ordered IrBiTe₀.₂₅Se₀.₇₅ in R3, No. 146 / HISS / B0: 138 GPa
Ga₃P₂As in P4̄m2, No. 115, on the lattice of In3P2As / HSE06 / calculated Eg (direct): 0.335 eV
CrAu₃ in Pm3̄m, No. 221 / PBEsol+SOC (remark: not the ground state) / net magnetization: 0.00 μ_B/atom
YScC in P2/m, +1.6% uniaxial strain along [010] / HSE06 / electronic DOS in a window of about ±0.2 eV centered on the Fermi energy: 0.437 states/eV per atom / E(ε) − E(0): 2.550 meV/atom / σ_uniaxial (tensile > 0): 2.623 GPa
InAl₂As₂Bi in P3m1, No. 156 / PBEsol+D3 / E_form: -0.16 eV/atom
Zr₄InN₂S in P6̄m2, No. 187 / r2SCAN / E_form: -1.53 eV/atom
BiTeF in P3m1, No. 156 / PBEsol+D3(BJ) (remark: doubtful: it relaxed to a cell whose proportions differ from the given one's by over 8%) / E_form: -1.12 eV/atom
GaAlSTe2 in Cc / PBEsol / E_form: -0.49 eV/atom